Calculated properties

Formula; Functional; Film–substrate separation [Å]
rutile-structured silica(100) with a titanium nitride (001) overlayer; r2SCAN+rVV10; 2.76
calcium oxide (110) with an iridium(111) overlayer; r2SCAN+rVV10; 2.34
dimolybdenum carbide (101) with a strontium(111) overlayer; r2SCAN+rVV10; 2.15
CuZn(110) on Ta2O5(111) (B-type pentoxide structure); r2SCAN+rVV10; 2.08
Ca-terminated calcium zirconate (010) with a gold(111) overlayer; r2SCAN+rVV10; 2.52
cadmium fluoride (110) with a palladium(111) overlayer; r2SCAN+rVV10; 2.37
yttrium diboride (10−11) with a titanium nitride (001) overlayer; r2SCAN+rVV10; 2.43
baddeleyite-structured hafnium oxide (−111) with a gold(111) overlayer; r2SCAN+rVV10; 2.09
Ni(111) on LiTaO3(11−20) (lithium niobate structure); r2SCAN+rVV10; 1.45
Tl(0001) on MgGa2O4(001) (spinel structure); r2SCAN+rVV10; 2.94
WC-terminated ditungsten carbide (110) with a ruthenium(0001) overlayer; r2SCAN+rVV10; 1.40
Pd(111) on Zr-ended CaZrO3(010) (orthorhombic perovskite structure); r2SCAN+rVV10; 2.07